compound & theory & remark & nearest-neighbour distance to Rh at the preferred adsorption site [Å] & Δz from the clean surface's topmost atom, at the most stable binding site [Å] & q_Bader at the most stable adsorption site [e] & unsigned Hirshfeld spin moment of the adatom in its ground-state adsorption site [μ_B] \\
\hline
isolated Rh adatom on Rh(111) with 0.25 ML of Cu substituted into the surface layer & PBEsol & the added element's arrangement is assumed & 2.45 & 1.89 & 0.00 & 0.00 \\